Pt_6/MgO(100) (clean surface), energetically best arrangement flat on the substrate by r2SCAN+rVV10 (remark: the program warned about an electronic state; the flat form isn't level) -> min. d(Pt–Pt), intracluster 2.52 Å, nearest-neighbour distance to surface O 2.18 Å, net Bader charge of the cluster -0.86 e, net Hirshfeld spin moment of the cluster 3.8 Bohr magnetons, adhesion energy from a single-point free-cluster reference at the supported geometry (positive if bound) 3.97 eV
gaseous InBr3(SMe2), name: tribromo(dimethyl sulfide)indium by binary-encounter-Bethe (BEB) theory on Hartree-Fock orbitals with an ωB97M-V threshold (remark: not checked against measurements) -> total electron impact ionisation cross-section at 100 eV 23.1 Å², total electron impact ionisation cross-section at 200 eV 17.8 Å², total electron impact ionisation cross-section at 500 eV 10.3 Å², total electron impact ionisation cross-section at 1000 eV 6.22 Å²
gaseous CH3CCl3, name: 1,1,1-trichloroethane by CCSD(T)//ωB97X-D3(BJ) (remark: not checked against measurements) -> first adiabatic ionization energy (cation fragmented but still loosely held together) 10.66 eV, AEA (anion consists of loosely bound fragments) 0.81 eV, vertical electron detachment energy of the weakly bound anionic fragment complex 3.95 eV
Ni-for-Si substitution at the (101) twin boundary of MnP-structure NiSi, segregant areal density 0.99 nm^-2 by r2SCAN (remark: a lower structure may exist) -> minimum Ni-Si distance 2.32 Å, shortest Ni–Ni interatomic distance 2.34 Å, Bader charge on the nickel solute -0.17 e, solute-induced expansion normal to the boundary (relative to the clean boundary) 0.00 Å
a-SiO₂ (F coverage: 4.1 nm⁻²), reaction F* + HfCl4 → Cl* + HfFCl3, in-plane cell area 1.45 nm², pressure of the gas 10 Pa by transition-state theory on HSE06-D3(BJ)//r2SCAN+rVV10 (remark: r2SCAN+rVV10 missed its lab check on sticking probabilities; an unconfirmed saddle; one patch of a glass that a learned potential made; the slab has a lower form; with estimated vibrations) -> log10 of the net turnover frequency in s⁻¹ at 150 °C, neglecting competing reactions -4.9, log10 of the net turnover frequency in s⁻¹ at 250 °C, neglecting competing reactions -4.0, log10 of the net turnover frequency in s⁻¹ at 350 °C, neglecting competing reactions -3.4, log10 of the net turnover frequency in s⁻¹ at 450 °C, neglecting competing reactions -2.9
gas-phase dissociative electron attachment e⁻ + ZrMe2 → ZrMe⁻ + CH3 by ωB97M-V//ωB97X-D3(BJ) (remark: not checked against measurements; a ground state's spin is unsure) -> 0 K thermochemical threshold energy 2.30 eV
monoclinic HfO₂ (P2₁/c), substitutional tantalum on the hafnium site (Ta_Hf), q = +1, without phonon-carrier scattering, orientational average by r2SCAN + T-matrix and Boltzmann transport (remark: this method missed its lab check on dopants that give free carriers; the defect's scattering is probably a little low; the change in the bonds probably reaches beyond the atoms calculated; the host's anharmonic force constants fit less well than usual) -> number density of defects degrading the 300 K lattice thermal conductivity by 10% 6.2e+20 cm^-3
amorphous 3:1:2 indium-gallium-zinc oxide, H atom (neighbours In at 1.79 Å (which has 4 O), In at 2.06 Å (5 O); nearest O at 2.52 and 2.55 Å) at interstitial H (charge -1; as H on metal; nearest metals In at 1.8 Å, In at 2.1 Å, Zn at 2.6 Å, Ga at 3.1 Å and In at 3.2 Å) by HSE06 on r2SCAN geometries (remark: such values missed their lab check, which had only other elements; a learned potential made the glass; usually not the lowest form at this charge) -> C_Q(²H) 0.056 MHz, ηQ 0.31
C (Fd-3m), Zn on C's site, in its lowest form at each charge by HSE06 -> relaxation volume at charge -1, Fermi level at the top of the valence band 10.2 Å^3, relaxation volume at charge -1, Fermi level at the bottom of the conduction band 9.3 Å^3, slope of defect formation energy vs. (001) biaxial tensile strain, charge state -1, Fermi level at VBM -525 meV/%, dE_f/dε for uniaxial stress ∥ [110] (ε > 0 in tension, q = -1, EF = E_VBM, min. over orientations) -300 meV/%, maximum strain derivative of the defect formation energy over orientations, uniaxial tension along [110], charge state -1, Fermi level at the VBM -219 meV/%
CPbZr₂ MAX phase, relaxed using the r2SCAN functional by r2SCAN + Boltzmann transport with a constant mean free path (remark: not checked against measurements) -> transverse ordinary magnetoresistance Δρ/ρ0 (three-axis mean, B × mean free path = 100 T·nm) 1.3 %, transverse ordinary magnetoresistance Δρ/ρ0 (three-axis mean, B × mean free path = 1000 T·nm) 36 %, three-axis-averaged longitudinal orbital magnetoresistance at Bλ = 100 T·nm 0.71 %, three-axis-averaged longitudinal orbital magnetoresistance at Bλ = 1000 T·nm 11 %
Ge–N bond cleavage in Ge(OH)₃-NH₂ (a cluster model of an oxidized germanium nitride surface) by HF in aqueous solution, 3 additional explicit H₂O, etchant at 1 mol L⁻¹, associative reaction path by LC-ωPBE-D3(BJ)/SMD//B3LYP-D4 (remark: this method missed its lab check; a structure keeps a stray imaginary mode) -> Gibbs free energy of TS2 (Ge–N bond cleavage) relative to the separated reactants at 25 °C -0.8 kJ mol⁻¹
Si(111), with one H on each top Si atom, etch step (*Si)3Si• + HBr(g) → (*Si)3SiBr + H(g) (the dangling bond taking Br from HBr), 1.15 nm² cell by r2SCAN+rVV10 -> ZPE correction to the activation energy from the adsorbed state -0.09 eV, zero-point energy correction to the TS energy with respect to the isolated reactants -0.11 eV, ZPE correction to the reactant adsorption energy -0.02 eV, zero-point correction ΔE_ZPE to the energy of reaction from isolated reactants to isolated products -0.13 eV
gas-phase ion-pair formation e⁻ + Ir(EtCp)(C2H4) → Ir(C2H4)⁺ + EtCp⁻ + e⁻ by PBE0-D3(BJ)//ωB97X-D3(BJ) (remark: not checked against measurements) -> 0 K thermochemical threshold energy 9.84 eV
amorphous ternary oxide containing indium and zinc in a mole ratio of 1 to 2, In atom (bonded to 5 O; 3.93 Å from the defect) at an O vacancy holding one H (charge +1; as H on metal; the missing O was bonded to 1 In and 3 Zn; nearest metals Zn at 1.6 Å, Zn at 2.3 Å, In at 2.3 Å, Zn at 2.9 Å and Zn at 3.6 Å) by HSE06 on r2SCAN geometries (remark: such values missed their lab check, which had only other elements; a learned potential made the glass; includes a lasting rearrangement of the glass) -> nuclear quadrupole interaction constant C_Q(¹¹⁵In) -160 MHz
the reactant complex of the gas-phase protolysis TiCl4 + H2O2 → Ti(OOH)Cl3 + HCl, singlet by ωB97X-D3(BJ) -> distance between the Ti and Cl atoms whose bond is broken in the reaction 2.22 Å, MBO(Ti–Cl) for the bond broken during the reaction 1.04, distance between the H and O atoms whose bond is broken in the reaction 0.98 Å, MBO(H–O) for the bond broken during the reaction 0.94, titanium–oxygen distance for the bond that the reaction forms 2.32 Å, Ti-O Mayer bond order (bond formed by the reaction) 0.32
clean (110) facet of W, reaction HfCp(NMe2)3 → C11H22HfN3* + H* (by C-H scission; HfCp(NMe2)3 = (cyclopentadienyl)tris(dimethylamido)hafnium) at a full inhibitor layer of benzenethiol (bound by PhSH → C6H5* + S* + ½ H2; 2.0 per nm²), in-plane cell area 1.48 nm², pressure of the gas 10 Pa by transition-state theory on optB88-vdW//r2SCAN+rVV10 (remark: not checked against measurements; with estimated vibrations) -> Arrhenius activation energy of the reaction from the adsorbed state at 250 °C 0.64 eV, common logarithm of the forward reaction rate coefficient (per second, from the adsorbed state) at 250 °C 2.0, log10 of the probability of reaction per gas-surface collision at 250 °C -7.0
bare W(110) versus amorphous Si3N4 with 4.3 NH2 and 4.3 NH per nm², initial uptake of SiH2I2 after the inhibitor aniline (100 Pa; a full layer wherever it stays), precursor at 10 Pa by transition-state theory on r2SCAN+rVV10 (no better than guessing on published processes) (remark: this method missed its lab check on sticking probabilities; first steps on ideal surfaces, not a film's selectivity; one patch of a glass that a learned potential made; the slab has a lower form; this approach missed its lab check on selectivity; uptake on W(110) may be too high) -> log10 of the uptake rate ratio of W(110) to Si₃N₄ at 250 °C 1.6, log10 of the uptake rate ratio of W(110) to Si₃N₄ at 400 °C 2.5, log10 of the uptake rate ratio of W(110) to Si₃N₄ at 550 °C 3.1
pair of neutral Ca and Te atoms in vacuum, lowest-energy spin-unrestricted solution found by scalar-relativistic r2SCAN -> net number of unpaired electrons at 0.6 Å 2, net number of unpaired electrons at 0.7 Å 2, net number of unpaired electrons at 0.8 Å 2, net number of unpaired electrons at 0.9 Å 2, net number of unpaired electrons at 1 Å 2, net number of unpaired electrons at 1.1 Å 2
amorphous InGaZnO4, O atom (bonded to 2 In and 2 Zn at 1.95 to 2.28 Å), defect-free, quenched sample 2 by HSE06 on r2SCAN geometries (remark: such values missed their lab check; a learned potential made the glass) -> ¹⁷O C_Q -2.89 MHz
gaseous Ta(SH)3, name: tris(sulfanyl)tantalum by ωB97X-D3(BJ) (remark: a ground state's spin is unsure; the neutral has a lower form) -> E_ZPE 0.682 eV, lowest harmonic vibrational wavenumber 88 cm^-1, maximum harmonic vibrational wavenumber 2261 cm^-1
amorphous TiO₂ with 4.1 OH/nm², bis(ethylcyclopentadienyl)ruthenium adsorbed on a full inhibitor layer of acetylacetone (enol) (bound by Hacac + OH* → C5H7O2* + H2O; 2.0 per nm²), less one molecule per cell,, in-plane cell area 1.46 nm², pressure of the gas 10 Pa by transition-state theory on optB88-vdW//r2SCAN+rVV10 (remark: not checked against measurements; one patch of a glass that a learned potential made; with estimated vibrations) -> log₁₀ of the equilibrium fractional surface coverage of the undissociated molecule at 250 °C, reactions excluded -3.5
amorphous 2:1:3 indium-gallium-zinc oxide, O atom (bonded to 1 Ga and 3 Zn; 3.46 Å from the defect) at interstitial H (charge -1; as H on metal; nearest metals Zn at 1.6 Å, Zn at 1.9 Å, Zn at 2.8 Å, Zn at 3.0 Å and In at 3.1 Å) by LAK on r2SCAN geometries (remark: such values missed their lab check; a learned potential made the glass; the structure isn't a minimum in HSE06; usually not the lowest form at this charge) -> ¹⁷O C_Q -2.47 MHz
surface reaction CH₂NH_ads → CH₂_ads + NH_ads on TaSi₂(10-12), Si termination by RPBE//rev-vdW-DF2 (remark: not checked against measurements; the surface itself rearranges) -> energy change of the surface reaction, each species adsorbed on its own -0.83 eV
gaseous AlMe2Cl by PBE0-D3(BJ) -> d(Al-C), centre to ligand 1.941 Å, d(Al-Cl), centre to ligand 2.114 Å, intrinsic atomic orbital partial charge on the central aluminum 1.14 e, net atomic charge of the central aluminum atom by Bader partitioning 2.31 e